Computed values

| compound | symmetry | method | calculated band gap E_g [eV] |
|---|---|---|---|
| potassium hexafluoronickelate(III) | I4/mmm | r2SCAN+U | 1.2 |